Computed values

formula	space group	functional	formation enthalpy [eV per atom]
Ta₂Fe	I4/mmm, no. 139	r2SCAN	-0.04